ordered Al0.5Ga0.5N (space group P3m1, No. 156) by DFT-HSE06 → theoretical lowest direct band-gap energy E_dir 4.012 eV
orthorhombic ZnGeN2 (space group Pna21), -1.5% biaxial strain in the (100) plane by B3LYP → theoretical lowest direct band-gap energy E_dir 3.546 eV; vs observed: unstrained ZnGeN2 (orthorhombic, Pna21): band gap = 3.3 eV (direct)